(10-14) twin boundary in MoP with the WC structure; r2SCAN (remark: a lower structure may exist); radius of the largest interstitial hole, to the nearest nucleus 2.26 Å
Σ43 (335)[1-10] symmetric tilt grain boundary in CsCl-type IrAl; r2SCAN; radius of the largest interstitial hole, to the nearest nucleus 2.19 Å